DFT results

Task: estimate the HSE06 hybrid DFT result for CaAuZn2Si in I4mm, No. 107.
Answer: lowest zone-center optical phonon frequency (negative if imaginary) 89.21 cm⁻¹

Task: estimate the rVV10 result for PO2 in C2, No. 5.
Answer: theoretical minimum direct energy gap 2.587 eV